Simulation summary

B3LYP-D4/C-PCM run on Si-O bond-breaking step in wet etching of low-k OSG (modeled by the Si(CH3)(OH)2-OSiH3 cluster) by aqueous F⁻, no explicit water beyond the model, etchant concentration 1 mol·L⁻¹, associative mechanism (remark: this method missed its lab check; with so few waters the barrier may be far off) finished: free energy rise between the two structures that determine the ωB97M-V barrier (25 °C) = 52.8 kJ mol⁻¹
B3LYP-D4/C-PCM run on H3PO4-assisted hydrolysis of the Si–O bond in the SiO2 cluster model Si(OSiH3)2(OH)-OH in aqueous solution, extra explicit waters: 3, etchant: 1 M, mechanism: associative (remark: this method missed its lab check) finished: free energy rise between the two structures that determine the ωB97M-V barrier (25 °C) = 80.3 kJ mol⁻¹
B3LYP-D4/C-PCM run on hydrolytic cleavage of the germanium–silicon bond of the SiGe model compound GeH2(SiH3)-SiH3 by H2O in an aqueous medium, in neat water with 2 additional explicit waters, direct route without adduct formation (remark: this method missed its lab check; ωB97M-V's barriers for Ge and SiGe are far above those from measured etch rates) finished: free energy rise between the two structures that determine the ωB97M-V barrier (25 °C) = 215.8 kJ mol⁻¹
B3LYP-D4/C-PCM run on hydrolytic cleavage of the silicon–oxygen bond of the SiO2 model compound Si(OH)2F-OSi(OH)3 by H2O in an aqueous medium, 1 extra explicit H2O, pure water, associative mechanism (remark: this method missed its lab check) finished: free energy rise between the two structures that determine the ωB97M-V barrier (25 °C) = 80.9 kJ mol⁻¹
B3LYP-D4/C-PCM run on reaction in which H2O2 in water oxidizes the germanium–silicon bond of the SiGe model cluster GeH2(SiH3)-SiH3, reactants plus 2 explicit H2O, etchant conc. 1 M, multistep oxidative route (remark: this method missed its lab check; ωB97M-V's barriers for Ge and SiGe are far above those from measured etch rates) finished: free energy rise between the two structures that determine the ωB97M-V barrier (25 °C) = 132.9 kJ mol⁻¹
B3LYP-D4/C-PCM run on HF2⁻-mediated Ga–O bond scission in the Ga2O3 model cluster Ga(OH)2(H2O)-OGa(OH)2(H2O) in water, with 3 extra explicit water molecules and 1 M etchant, route where the new group first attaches to the metal (remark: this method missed its lab check; the metal has fewer neighbors than in many solids, so may react far more easily than its film; the metal may hold too few waters; ωB97M-V's barriers on metals are below measured ones; forms with a further bridge, which can be much lower, were left out) finished: free energy rise between the two structures that determine the ωB97M-V barrier (25 °C) = 17.4 kJ mol⁻¹
B3LYP-D4/C-PCM run on breaking of the Ge-O bond in a cluster model of SiGe, GeH(SiH3)2-OH, by aqueous H2O2 along a pathway that preserves the latter's O-O bond, 1 M etchant, +3 explicit H2O, direct reaction, no adduct formed (remark: this method missed its lab check) finished: free energy rise between the two structures that determine the ωB97M-V barrier (25 °C) = 84.1 kJ mol⁻¹
B3LYP-D4/C-PCM run on aqueous Si–Si hydrolysis of the silicon model cluster Si(SiH3)(OH)2–SiH3, etchant at 1 mol/L, no additional explicit waters, direct adduct-free path (remark: this method missed its lab check) finished: free energy rise between the two structures that determine the ωB97M-V barrier (25 °C) = 154.2 kJ mol⁻¹
B3LYP-D4/C-PCM run on Si-Si bond-breaking attack of OH⁻(aq) on the Si(SiH3)3-SiH3 cluster model of silicon, extra explicit waters: 3, etchant: 1 M, mechanism: associative (remark: this method missed its lab check) finished: free energy rise between the two structures that determine the ωB97M-V barrier (25 °C) = 64.2 kJ mol⁻¹
B3LYP-D4/C-PCM run on the aqueous cleavage of the Si-N bond of Si(CH2SiH3)(OH)2-NHSiH3 (a cluster model of SiCN) by H2PO4⁻, 3 further explicit waters, etchant at 1 mol/L, associative path (remark: this method missed its lab check; ωB97M-V's Si-N barriers are far below those from measured etch rates) finished: free energy rise between the two structures that determine the ωB97M-V barrier (25 °C) = 55.1 kJ mol⁻¹
B3LYP-D4/C-PCM run on the aqueous cleavage of the Si-O bond of Si(OH)3-OTi(OH)3 (a cluster model of a silicate of Ti) by HF with H3O⁺, 3 further explicit waters, etchant at 1 mol/L, its parts already together, associative path (remark: this method missed its lab check; the metal has fewer neighbors than in many solids, so may react far more easily than its film; the metal may hold too few waters; forms with a further bridge, which can be much lower, were left out) finished: free energy rise between the two structures that determine the ωB97M-V barrier (25 °C) = 42.4 kJ mol⁻¹
B3LYP-D4/C-PCM run on aqueous oxidation of the Ge-H bond of Ge(GeH3)3-H (a cluster model of germanium) by peracetic acid with HF, +3 explicit H2O, [preassociated etchant] = 1 M, one-step oxidation (remark: this method missed its lab check; B3LYP-D4 and ωB97M-V disagree, so the saddle may be misplaced; ωB97M-V's barriers for Ge and SiGe are far above those from measured etch rates) finished: free energy rise between the two structures that determine the ωB97M-V barrier (25 °C) = 80.4 kJ mol⁻¹
B3LYP-D4/C-PCM run on aqueous cleavage of the B-O bond of B(OH)2-OPO(OH)2 (a cluster model of borophosphosilicate glass) by H3PO4, extra explicit waters: 3, etchant: 1 M, mechanism: associative (remark: this method missed its lab check; a lower path may exist) finished: free energy rise between the two structures that determine the ωB97M-V barrier (25 °C) = 25.8 kJ mol⁻¹
B3LYP-D4/C-PCM run on the aqueous cleavage of the Si-Ge bond of SiH2(GeH3)-GeH3 (a cluster model of SiGe) by HF, 1 further explicit water, etchant at 1 mol/L, associative path (remark: this method missed its lab check; ωB97M-V's barriers for Ge and SiGe are far above those from measured etch rates) finished: free energy rise between the two structures that determine the ωB97M-V barrier (25 °C) = 154.4 kJ mol⁻¹
B3LYP-D4/C-PCM run on H3PO4-assisted hydrolysis of the Si–O bond in the SiGe cluster model SiH(GeH3)2-OH in aqueous solution, extra explicit waters: 3, etchant: 1 M, mechanism: associative (remark: this method missed its lab check) finished: free energy rise between the two structures that determine the ωB97M-V barrier (25 °C) = 63.9 kJ mol⁻¹
B3LYP-D4/C-PCM run on aqueous cleavage of the Si-C bond of SiF3-CH2SiH3 (a cluster model of SiC or SiCO) by water (helped by NH3), extra explicit waters: 3, etchant: 1 M, mechanism: associative (remark: this method missed its lab check) finished: free energy rise between the two structures that determine the ωB97M-V barrier (25 °C) = 150.9 kJ mol⁻¹
B3LYP-D4/C-PCM run on the aqueous cleavage of the Si-H bond of SiH(GeH3)2-H (a cluster model of SiGe) by acid hydrolysis with H3O⁺, 3 further explicit waters, etchant at 1 mol/L, direct path with no adduct (remark: this method missed its lab check; probably too high, as the hydronium must stay beside the bond) finished: free energy rise between the two structures that determine the ωB97M-V barrier (25 °C) = 143.1 kJ mol⁻¹
B3LYP-D4/C-PCM run on Si–N bond cleavage by aqueous HF2⁻ in the silicon nitride cluster model Si(NH2)2(OH)-NHSiH3, extra explicit waters: 6, etchant: 1 M, mechanism: associative (remark: this method missed its lab check; probably overstates the barrier, as another protonated group would leave first; a lower path may exist; ωB97M-V's Si-N barriers are far below those from measured etch rates) finished: free energy rise between the two structures that determine the ωB97M-V barrier (25 °C) = 58.6 kJ mol⁻¹
B3LYP-D4/C-PCM run on Si-O hydrolysis step in acidic wet etching of SiO2 (modeled by the Si(OSiH3)F2-OSiH3 cluster) with aqueous H3O⁺, 1 extra explicit H2O, etchant concentration 1 mol/L, stepwise via adduct (remark: this method missed its lab check; with so few waters the barrier may be far off) finished: free energy rise between the two structures that determine the ωB97M-V barrier (25 °C) = 114.8 kJ mol⁻¹
B3LYP-D4/C-PCM run on scission of the Si-O bond of SiH(CH3)2-OSiH3 by water with the help of H3PO4 in aqueous medium, with SiH(CH3)2-OSiH3 a cluster model of a silylated oxide or low-k film, extra explicit waters: 3, etchant: 1 M, mechanism: associative (remark: this method missed its lab check) finished: free energy rise between the two structures that determine the ωB97M-V barrier (25 °C) = 95.0 kJ mol⁻¹
B3LYP-D4/C-PCM run on aqueous oxidation of the Si-Sb bond of SiH2(OH)-SbH2 (a cluster model of antimony-doped silicon) by H2O2 with HCl, 3 extra explicit H2O, preassociated etchant at 1 mol/L, multistep oxidation (remark: this method missed its lab check) finished: free energy rise between the two structures that determine the ωB97M-V barrier (25 °C) = 70.8 kJ mol⁻¹
B3LYP-D4/C-PCM run on the aqueous oxidation of the Si-H bond of SiH(OH)2-H by H2O2, 3 further explicit waters, etchant at 1 mol/L, one-step oxidation (remark: this method missed its lab check) finished: free energy rise between the two structures that determine the ωB97M-V barrier (25 °C) = 111.0 kJ mol⁻¹
B3LYP-D4/C-PCM run on the aqueous cleavage of the Si-O bond of Si(NH2)3-OSiH3 (a cluster model of silicon oxynitride) by HO2⁻ (keeping its O-O bond), 3 further explicit waters, etchant at 1 mol/L, associative path (remark: this method missed its lab check; probably overstates the barrier, as another protonated group would leave first) finished: free energy rise between the two structures that determine the ωB97M-V barrier (25 °C) = 81.1 kJ mol⁻¹
B3LYP-D4/C-PCM run on wet-chemical Si-Ge bond oxidation in SiGe (Si(GeH3)2(OH)-GeH3 cluster) by aqueous H2O2 containing HCl, 3 extra explicit H2O, preassociated etchant at 1 mol/L, multistep oxidation (remark: this method missed its lab check; a structure keeps a stray imaginary mode; ωB97M-V's barriers for Ge and SiGe are far above those from measured etch rates) finished: free energy rise between the two structures that determine the ωB97M-V barrier (25 °C) = 95.2 kJ mol⁻¹